First-principles data

hydroxylated beta-Ga₂O₃ (010) surface with 5.8 terminal and 5.8 bridging OH groups per square nanometre, reaction O-GaMe2* + O → O-GaMe(CH2)* + OH (hydrogen abstraction by a radical; following O-H* + GaMe3 → O-GaMe2* + CH4; the grafted Ga is bonded to one O and one OH of the surface), 1.37 nm² slab cell by RPBE//r²SCAN+rVV10 (remark: not checked against measurements) → adsorption energy before reaction (negative if bound) -0.31 eV, reaction energy (from the separated reactants to the separated products) -0.32 eV
α-cristobalite SiO2(101) with 4.9 single silanols per nm², reaction O-H* + SiPh(OMe)3 → O-Si(OMe)3* + C6H6 (first ligand exchange), 1.63 nm² cell by rev-vdW-DF2//r²SCAN+rVV10 (remark: not checked against measurements) → adsorption energy before reaction (negative if bound) -1.02 eV, reaction energy (from the separated reactants to the separated products) -1.87 eV, reaction energy (from the separated reactants to the adsorbed products, before desorption) -1.99 eV, desorption energy of the gaseous product 0.12 eV
H-covered Si(001)-2×1, reaction AsH3(g) + H* → AsH2* + H2(g) (exchange with a surface group; the two bonds swap partners) at a surface Ge atom next to Ge, 2.36 nm² cell by r²SCAN+rVV10 (remark: not checked against measurements) → adsorption energy before reaction (negative if bound) -0.18 eV, reaction energy (from the separated reactants to the separated products) -0.50 eV, reaction energy (from the separated reactants to the adsorbed products, before desorption) -0.51 eV, desorption energy of the gaseous product 0.02 eV
bare Si(100), with buckled dimers (p(2×2)), reaction MoCl5 → MoCl4* + Cl* (dissociative adsorption), 1.18 nm² cell by RPBE//r²SCAN+rVV10 (remark: not checked against measurements; an electron probably moves on adsorption; the surface has already gained unpaired spins) → adsorption energy before reaction (negative if bound) -2.30 eV
H-terminated Ge(110) except at the reaction site, reaction SiHCl3(g) → SiHCl2* + Cl* (dissociative adsorption) at two bonded surface atoms (bare Ge and bare Ge), 1.36 nm² slab cell by r²SCAN+rVV10 (remark: not checked against measurements) → adsorption energy before reaction (negative if bound) -0.36 eV, reaction energy (from the separated reactants to the product) -1.59 eV
AlOF in the amorphous phase, ligand transfer F* + SiCl4 → Cl* + SiFCl3, which hands Cl to a top Al atom (originally bonded to 4 F and 2 O), lateral cell area of 1.39 nm² by r²SCAN+rVV10 (remark: not checked against measurements; one site of one small amorphous model; the starting site has a lower form) → adsorption energy before reaction (negative if bound) -0.52 eV, reaction energy (from the separated reactants to the separated products) -0.21 eV, reaction energy (from the separated reactants to the adsorbed products, before desorption) -0.93 eV, desorption energy of the gaseous product 0.73 eV
AlF₃ in the amorphous phase, ligand transfer F* + SiCl2(CH3)2 → Cl* + SiFCl(CH3)2, which hands Cl to a top Al atom (originally bonded to 5 F), lateral cell area of 1.39 nm² by r²SCAN+rVV10 (remark: not checked against measurements; one site of one small amorphous model) → adsorption energy before reaction (negative if bound) -1.12 eV, reaction energy (from the separated reactants to the separated products) -0.15 eV, reaction energy (from the separated reactants to the adsorbed products, before desorption) -0.56 eV, desorption energy of the gaseous product 0.42 eV
F-terminated m-HfO₂(1̄11) (18.3 F nm⁻²), ligand transfer F* + SiCl4 → Cl* + SiFCl3, which hands Cl to a top Hf atom (originally bonded to 5 F and 3 O), lateral cell area of 1.31 nm² by r²SCAN+rVV10 (remark: not checked against measurements; the starting site has a lower form; the surface is metastable, as it has a lower form) → adsorption energy before reaction (negative if bound) -0.46 eV, reaction energy (from the separated reactants to the adsorbed products, before desorption) -0.16 eV, reaction energy (from the separated reactants to the separated products, in the surface's lowest form found) -0.12 eV
bare Pt(111), reaction RuO4 → RuO3* + O* (dissociative adsorption), 1.07 nm² cell by RPBE//r²SCAN+rVV10 (remark: not checked against measurements; a structure isn't fully relaxed; its electronic state is in doubt) → adsorption energy before reaction (negative if bound) -0.49 eV
fluorine-passivated α-Al₂O₃(0001) with 15.3 fluorine atoms per nm², ligand transfer F* + HCOOH → HCOO* + HF, which hands HCOO to a top Al atom (originally bonded to 3 O and 3 F), lateral cell area of 1.37 nm² by rev-vdW-DF2//r²SCAN+rVV10 (remark: not checked against measurements) → adsorption energy before reaction (negative if bound) -0.21 eV
hydroxylated wurtzite ZnO(0001), with 5.6 bridging OH per nm², reaction O-ZnEt* + O3 → O-Zn(CH2CH2-OOOH)* (oxidant's insertion; following O-H* + ZnEt2 → O-ZnEt* + C2H6; the grafted Zn is bonded to one O and one OH of the surface), 1.08 nm² cell by HSE06-D3(BJ)//r²SCAN+rVV10 (remark: not checked against measurements; an electron probably moves on adsorption; its electronic state is in doubt; the polar slab has an unscreened field; the surface has already gained unpaired spins) → adsorption energy before reaction (negative if bound) -0.96 eV
hydroxylated In₂O₃ (bixbyite) (111), 3.4 bridging OH/nm^2, reaction O-ZnEt* + H2O → O-Zn(OH)* + C2H6 (co-reactant's ligand exchange; following O-H* + ZnEt2 → O-ZnEt* + C2H6; the grafted Zn is bonded to one O and one OH of the surface), 1.78 nm² slab cell by rev-vdW-DF2//r²SCAN+rVV10 (remark: not checked against measurements) → adsorption energy before reaction (negative if bound) -0.92 eV, reaction energy (from the separated reactants to the separated products) -0.20 eV, reaction energy (from the separated reactants to the separated products, at the best site found) -0.60 eV, reaction energy (from the separated reactants to the adsorbed products, before desorption) -0.50 eV, desorption energy of the gaseous product 0.30 eV
a-Si₃N₄ surface at coverages of 4.3 nm⁻² for NH₂ and 4.3 nm⁻² for NH, etch step (*N)3SiF + HF(g) → (*N)2SiF2 + *NH (HF breaking the Si-N back bond), cleavage of the 1.75 Å bond of the Si initially coordinated by F at 1.61 Å and N at 1.74, 1.74 and 1.75 Å, cell area 1.16 nm² by RPBE//r²SCAN+rVV10 (remark: not checked against measurements; one patch of a glass that a learned potential made; one site of one small amorphous model; the surface is metastable, as it has a lower form) → adsorption energy before reaction (negative if bound) -0.28 eV, reaction energy (from the separated reactants to the product, at the best site found) -0.58 eV
Si(001)-(2×1):Cl with a single C atom directly beneath the reaction site, reaction H(g) + Cl* → HCl(g) (abstraction by a radical) at a surface Si atom, 2.36 nm² slab cell by HSE06-D3(BJ)//r²SCAN+rVV10 with a ωB97M-V cluster correction (remark: not checked against measurements) → adsorption energy before reaction (negative if bound) 0.01 eV, reaction energy (from the separated reactants to the separated products) -0.22 eV, reaction energy (from the separated reactants to the adsorbed products, before desorption) -0.46 eV, desorption energy of the gaseous product 0.24 eV
clean Ir(111) surface, etch step CHF3(g) → CHF2 (on 1 Ir) + F (on 1 Ir) (CHF3 breaking its C-F bond), lateral cell area of 1.02 nm² by rev-vdW-DF2//r²SCAN+rVV10 (remark: not checked against measurements) → adsorption energy before reaction (negative if bound) -0.16 eV, reaction energy (from the separated reactants to the product) 0.04 eV
clean (0001) surface of AlN with aluminum adatoms in a 2×2 pattern, reaction SiH4(g) → SiH3* + H* (dissociative adsorption; SiH3 goes to the Al adatom and H to the Al rest atom) at an adatom and the nearest rest atom (bare Al and bare Al), periodic cell with a 1.00 nm² cross section by HSE06-D3(BJ)//r²SCAN+rVV10 (remark: not checked against measurements) → adsorption energy before reaction (negative if bound) -0.74 eV
bare Cu(111), etch step HCl(g) → Cl (on 3 Cu) + H (on 3 Cu) (HCl breaking its H-Cl bond), 0.88 nm² cell by RPBE//r²SCAN+rVV10 (remark: not checked against measurements) → adsorption energy before reaction (negative if bound) 0.12 eV, reaction energy (from the separated reactants to the product) -0.61 eV
Si₀.₂₅Ge₀.₇₅ (001) 2x1, clean, fully strained to Si, in-plane strain −3.0%, reaction GeH4(g) → GeH3* + H* (dissociative adsorption) at the two atoms of one dimer (bare Si and bare Si), 2.36 nm² slab cell by HSE06-D3(BJ)//r²SCAN+rVV10 (remark: not checked against measurements; one random arrangement of the alloy) → adsorption energy before reaction (negative if bound) -0.53 eV, reaction energy (from the separated reactants to the product, at the best site found) -2.38 eV
TiN(111), with a full layer of O in the places of the next N, and H on one O in three, reaction O-H* + HfCl4 → O-HfCl3* + HCl (first ligand exchange), 0.93 nm² slab cell by r²SCAN+rVV10 (remark: not checked against measurements) → adsorption energy before reaction (negative if bound) -1.36 eV, reaction energy (from the separated reactants to the separated products) -1.17 eV, reaction energy (from the separated reactants to the adsorbed products, before desorption) -1.61 eV, desorption energy of the gaseous product 0.44 eV